DFT results

[DFT-LDA] monoclinic (P21/c) HfO2 with La on 12.5% of the cation sites and compensating vacancies on 3.12% of the O sites, with the dopants filling adjacent cation planes in turn, normal to the polar phase's a axis, stress-free, Hf28La4O62 cell (remark: not checked against measurements): ⟨ε∞⟩ = 4.94
[r2SCAN meta-GGA] Tm-doped tetragonal (P42/nmc) Hf0.5Zr0.5O2 with Tm on 12.5% of cation sites and compensating vacancies on 3.12% of O sites, relaxed lattice parameters and positions (zero stress), one Hf14Zr14Tm4O62 SQS, no configurational averaging (remark: not checked against measurements; the tetragonal cell is distorted, and is tetragonal only on average): ⟨ε∞⟩ = 4.79
[HSE06 hybrid DFT] monoclinic P21/c HfO2 co-doped with Mg (6.25%) and Mo (6.25%) on the cation sublattice, relaxed lattice parameters and positions (zero stress), one Hf28Mg2Mo2O64 SQS, no configurational averaging (remark: not checked against measurements): ⟨ε∞⟩ = 4.40
[DFT-LDA] polar orthorhombic (Pca21) HfO2 with La on 12.5% of the cation sites and Mo on 6.25% of the cation sites, relaxed lattice parameters and positions (zero stress), one Hf26La4Mo2O64 SQS, no configurational averaging (remark: not checked against measurements): ⟨ε∞⟩ = 5.40
[DFT-LDA] monoclinic (P21/c) HfO2 with Y on 3.12% of the cation sites and H on 1.56% of the anion sites, stress-free, one quasi-random Hf31YO63H cell (remark: not checked against measurements): ⟨ε∞⟩ = 4.96
[r2SCAN+rVV10] gadolinium- and silicon-doped Pca2_1 Hf0.5Zr0.5O2 with the two dopants on 12.5% and 6.25% of the cation sites respectively and 3.12% of the O sites vacant for charge compensation, relaxed lattice parameters and positions (zero stress), one Hf13Zr13Gd4Si2O62 SQS, no configurational averaging (remark: not checked against measurements; a more distorted form of the stress-free polar phase is lower): ⟨ε∞⟩ = 4.66
[DFT-LDA] monoclinic (P21/c) Hf0.75Zr0.25O2 with Al on 6.25% of the cation sites and compensating vacancies on 1.56% of the O sites, stress-free, one quasi-random Hf23Zr7Al2O63 cell (remark: not checked against measurements): ⟨ε∞⟩ = 4.94
[HSE06 hybrid DFT] monoclinic P21/c Hf0.5Zr0.5O2 co-doped with Zn (6.25%) and W (6.25%) on the cation sublattice, relaxed lattice parameters and positions (zero stress), one Hf14Zr14Zn2W2O64 SQS, no configurational averaging (remark: not checked against measurements): ⟨ε∞⟩ = 4.48
[HSE06 hybrid DFT] monoclinic P21/c HfO2 co-doped with Ba (6.25%) and Nb (12.5%) on the cation sublattice, relaxed lattice parameters and positions (zero stress), one Hf26Nb4Ba2O64 SQS, no configurational averaging (remark: not checked against measurements): ⟨ε∞⟩ = 4.37
[DFT-LDA] polar orthorhombic (Pca21) ZrO2 with Sc on 12.5% of the cation sites and W on 6.25% of the cation sites, relaxed lattice parameters and positions (zero stress), one Zr26Sc4W2O64 SQS, no configurational averaging (remark: not checked against measurements): ⟨ε∞⟩ = 5.62
[HSE06 hybrid DFT] monoclinic ZrO2:Al (P21/c), 12.5% cation-site substitution, compensating V_O on 3.12% of the O sites, dopants clustered on neighbouring sites, fully relaxed Zr28Al4O62 supercell (remark: not checked against measurements): ⟨ε∞⟩ = 4.32
[DFT (PBEsol)] polar orthorhombic (Pca21) HfO2 with N on 1.56% of the anion sites and H on 1.56% of the anion sites, stress-free, Hf32O62NH cell (remark: not checked against measurements): ⟨ε∞⟩ = 5.21